Simulation summary

## amorphous In-Ga-Zn oxide (In:Ga:Zn = 1:3:6), O atom (bonded to 2 In and 2 Zn at 2.00 to 2.27 Å), defect-free, quenched sample 2
r2SCAN with semicore states results
remark: such values missed their lab check; a learned potential made the glass; the sign means little, as η is near 1
quadrupole coupling C_Q of ¹⁷O: -1.93 MHz

## amorphous InGaZnO4 of low density (5.53 g/cm³), O atom (bonded to 1 In, 1 Ga and 1 Zn; 3.98 Å from the defect) at interstitial H (charge +1; as a hydroxyl; nearest metals Zn at 2.5 Å, In at 2.6 Å, Zn at 2.6 Å, Ga at 2.7 Å and Zn at 2.9 Å)
HSE06 on r2SCAN geometries results
remark: such values missed their lab check; a learned potential made the glass; the structure isn't a minimum in HSE06; includes a lasting rearrangement of the glass
quadrupole coupling C_Q of ¹⁷O: 4.86 MHz

## amorphous In-Ga-Zn oxide (In:Ga:Zn = 2:1:2), O atom (bonded to 2 In and 2 Zn; 3.14 Å from the defect) at an O vacancy (charge 0; the missing O was bonded to 2 In and 2 Zn; nearest metals In at 2.0 Å, In at 2.2 Å, Zn at 2.6 Å, Zn at 3.1 Å and In at 3.7 Å)
HSE06 on r2SCAN geometries results
remark: such values missed their lab check; a learned potential made the glass; it may ionize in a larger cell
quadrupole coupling C_Q of ¹⁷O: 2.29 MHz

## amorphous In-Ga-Zn-O (In:Ga:Zn = 5:1:3), O atom (bonded to 2 In and 2 Zn at 1.99 to 2.18 Å), defect-free, melt-quenched sample 1
LAK on r2SCAN geometries results
remark: such values missed their lab check; a learned potential made the glass
quadrupole coupling C_Q of ¹⁷O: -1.80 MHz

## amorphous In-Ga-Zn oxide (In:Ga:Zn = 5:1:6), O atom (bonded to 2 In, 1 Ga and 1 Zn; 3.78 Å from the defect) at interstitial H (charge -1; as a hydroxyl; nearest metals Zn at 2.4 Å, Zn at 2.5 Å, In at 2.6 Å, In at 2.6 Å and In at 3.1 Å)
LAK on r2SCAN geometries results
remark: such values missed their lab check; a learned potential made the glass; it may ionize in a larger cell; metals trap two of the electrons, and in HSE06 such forms are almost never as stable as charge +1; includes a lasting rearrangement of the glass
quadrupole coupling C_Q of ¹⁷O: 3.58 MHz

## amorphous In-Ga-Zn-O (In:Ga:Zn = 1:1:4), O atom (bonded to 1 Ga and 3 Zn; 3.41 Å from the defect) at an O vacancy holding two H (charge +2; as one H on metal and a hydroxyl; the missing O was bonded to 1 Ga and 2 Zn; nearest metals Ga at 1.8 Å, Zn at 1.9 Å, Zn at 2.9 Å, Ga at 3.3 Å and Zn at 3.4 Å)
LAK on r2SCAN geometries results
remark: such values missed their lab check; a learned potential made the glass
quadrupole coupling C_Q of ¹⁷O: 3.35 MHz

## amorphous Ga-Zn oxide (Ga:Zn = 5:1), O atom (bonded to 3 Ga at 1.87 to 1.96 Å), defect-free, quenched sample 1
r2SCAN with semicore states results
remark: such values missed their lab check; a learned potential made the glass
quadrupole coupling C_Q of ¹⁷O: 5.44 MHz

## amorphous In-Ga-Zn oxide (In:Ga:Zn = 3:1:1), O atom (bonded to 3 In and 1 Ga; 2.77 Å from the defect) at an O vacancy holding one H (charge -1; as H on metal; the missing O was bonded to 2 In and 1 Zn; nearest metals In at 1.6 Å, In at 2.1 Å, In at 2.2 Å, Zn at 2.6 Å and Zn at 3.1 Å)
r2SCAN meta-GGA results
remark: such values missed their lab check; a learned potential made the glass; it may ionize in a larger cell; metals trap two of the electrons, and in HSE06 such forms are almost never as stable as charge +1
quadrupole coupling C_Q of ¹⁷O: -1.97 MHz
field-gradient asymmetry η: 0.40

## amorphous In-Ga-Zn-O (In:Ga:Zn = 1:4:1), O atom (bonded to 1 In and 2 Ga; 3.60 Å from the defect) at interstitial H (charge +1; as a hydroxyl; nearest metals Ga at 2.4 Å, Ga at 2.5 Å, Ga at 2.6 Å, Ga at 2.6 Å and In at 2.7 Å)
r2SCAN meta-GGA results
remark: such values missed their lab check; a learned potential made the glass
quadrupole coupling C_Q of ¹⁷O: 3.96 MHz
field-gradient asymmetry η: 0.59

## amorphous In-Ga-Zn-O (In:Ga:Zn = 2:1:3), O atom (bonded to 1 In and 2 Zn; 3.74 Å from the defect) at an O vacancy holding one H (charge -1; as H on metal; the missing O was bonded to 1 In, 2 Ga and 1 Zn; nearest metals Ga at 1.3 Å, In at 1.7 Å, Zn at 2.7 Å, Ga at 3.1 Å and Zn at 3.3 Å)
HSE06 on r2SCAN geometries results
remark: such values missed their lab check; a learned potential made the glass; metals trap two of the electrons, and in HSE06 such forms are almost never as stable as charge +1
quadrupole coupling C_Q of ¹⁷O: 4.88 MHz

## In-Zn-O in the amorphous phase (In:Zn at. ratio 1:1), O atom (bonded to 3 In and 1 Zn; 3.63 Å from the defect) at interstitial H (charge +1; as a hydroxyl; nearest metals Zn at 2.3 Å, Zn at 2.5 Å, In at 2.7 Å, Zn at 2.7 Å and In at 2.9 Å)
LAK on r2SCAN geometries results
remark: such values missed their lab check; a learned potential made the glass; includes a lasting rearrangement of the glass
quadrupole coupling C_Q of ¹⁷O: 2.41 MHz

## amorphous In-Ga-Zn-O (In:Ga:Zn = 1:3:2), O atom (bonded to 1 In, 2 Ga and 1 Zn at 1.85 to 2.43 Å), defect-free, melt-quenched sample 2
LAK on r2SCAN geometries results
remark: such values missed their lab check; a learned potential made the glass
quadrupole coupling C_Q of ¹⁷O: 2.93 MHz

## In-Zn-O in the amorphous phase (In:Zn at. ratio 1:3), O atom (bonded to 2 In and 2 Zn; 3.20 Å from the defect) at an O vacancy (charge +2; the missing O was bonded to 2 In and 1 Zn; nearest metals In at 2.3 Å, Zn at 2.3 Å, In at 2.7 Å, Zn at 2.8 Å and Zn at 2.9 Å)
HSE06 on r2SCAN geometries results
remark: such values missed their lab check; a learned potential made the glass
quadrupole coupling C_Q of ¹⁷O: 2.16 MHz

## In-Zn-O in the amorphous phase (In:Zn at. ratio 1:5), O atom (bonded to 4 Zn; 2.97 Å from the defect) at interstitial H (charge -1; as H on metal; nearest metals Zn at 1.6 Å, Zn at 1.9 Å, Zn at 2.4 Å, Zn at 2.4 Å and Zn at 2.9 Å)
LAK on r2SCAN geometries results
remark: such values missed their lab check; a learned potential made the glass; usually not the lowest form at this charge
quadrupole coupling C_Q of ¹⁷O: -1.90 MHz

## In-Zn-O in the amorphous phase (In:Zn at. ratio 1:2), O atom (bonded to 2 In and 2 Zn; 3.82 Å from the defect) at an O vacancy holding one H (charge +1; as H on metal; the missing O was bonded to 1 In and 2 Zn; nearest metals Zn at 1.9 Å, In at 2.0 Å, Zn at 2.0 Å, In at 3.2 Å and Zn at 3.3 Å)
r2SCAN meta-GGA results
remark: such values missed their lab check; a learned potential made the glass
quadrupole coupling C_Q of ¹⁷O: -2.84 MHz
field-gradient asymmetry η: 0.73

## amorphous In-Ga-Zn-O (In:Ga:Zn = 1:1:2), O atom (bonded to 1 Ga and 3 Zn at 1.87 to 2.18 Å), defect-free, melt-quenched sample 4
r2SCAN with semicore states results
remark: such values missed their lab check; a learned potential made the glass; the sign means little, as η is near 1
quadrupole coupling C_Q of ¹⁷O: 3.58 MHz

## amorphous In-Ga-Zn-O (In:Ga:Zn = 2:3:1), O atom (bonded to 3 In; 2.62 Å from the defect) at an O vacancy holding one H (charge -1; as H on metal; the missing O was bonded to 2 In, 1 Ga and 1 Zn; nearest metals In at 1.5 Å, In at 1.8 Å, In at 2.6 Å, In at 2.8 Å and Ga at 3.4 Å)
LAK on r2SCAN geometries results
remark: such values missed their lab check; a learned potential made the glass; metals trap two of the electrons, and in HSE06 such forms are almost never as stable as charge +1
quadrupole coupling C_Q of ¹⁷O: 5.17 MHz

## amorphous In-Ga-Zn-O (In:Ga:Zn = 4:2:3), O atom (bonded to 2 In and 1 Ga; 4.00 Å from the defect) at an O vacancy (charge +2; the missing O was bonded to 2 In, 1 Ga and 1 Zn; nearest metals Zn at 2.0 Å, In at 2.3 Å, In at 2.4 Å, Ga at 2.5 Å and Ga at 2.7 Å)
HSE06 on r2SCAN geometries results
remark: such values missed their lab check; a learned potential made the glass
quadrupole coupling C_Q of ¹⁷O: 6.71 MHz

## amorphous In-Zn oxide (In:Zn = 5:1), O atom (bonded to 3 In at 2.05 to 2.18 Å), defect-free, quenched sample 2
HSE06 on r2SCAN geometries results
remark: such values missed their lab check; a learned potential made the glass
quadrupole coupling C_Q of ¹⁷O: 4.45 MHz

## amorphous In-Ga-Zn-O (In:Ga:Zn = 3:1:2), O atom (bonded to 2 In, 1 Ga and 1 Zn; 3.11 Å from the defect) at interstitial H (charge +1; as a hydroxyl; nearest metals Zn at 2.3 Å, Zn at 2.4 Å, In at 2.6 Å, In at 2.6 Å and In at 2.8 Å)
LAK on r2SCAN geometries results
remark: such values missed their lab check; a learned potential made the glass
quadrupole coupling C_Q of ¹⁷O: 3.10 MHz